Simulation summary

formula, symmetry, system, functional, remark, result
Co2NiIr, #63, (010) slab, DFT (r2SCAN), "on (010), C next to Co, H to Ir", r2SCAN dissociative adsorption energy of CH4 (adjacent fragments) -0.19 eV
Mo3Pd25In4, #221, -, DFT (r2SCAN), -, theoretical density 11.51 g/cm³; energy relative to competing phases 35 meV/atom; cohesion energy 4.29 eV per atom; electronic density of states at the Fermi level N(E_F) 0.38 per eV per atom
HfSnO4, #65, -, DFT (r2SCAN), -, magnetization M 0.00 Bohr magnetons per atom
LiZnAsO4, #146, -, DFT (r2SCAN), -, theoretical density 3.94 g/cm³; energy relative to competing phases -28 meV/atom; cohesion energy 4.24 eV per atom
Sr3IrO6, #163, -, DFT (r2SCAN), -, "largest local moment 1.20 μB; μ_0M 0.00 T; lowest energy among non-FM spin configurations, referenced to FM -13 meV per magnetic atom"
PtCuBe4, #216, -, DFT (r2SCAN), -, shear modulus of elasticity 116 GPa; elastic modulus (E) 286 GPa
SrAg2O2, #141, -, hybrid DFT (HSE06), -, calculated energy band gap 2.66 eV
zircon-type calcium chromate, -, -, r²SCAN+rVV10, -, average surface energy of the equilibrium crystal shape 0.59 J m⁻²; fraction of the Wulff shape covered by the predominant {hkl} family 59 %; flatness of the equilibrium crystal habit 1; elongation of the equilibrium morphology 1.57; sphericity of the Wulff shape 0.86; nanoparticle formation energy (size 5 nm) -2.494 eV per atom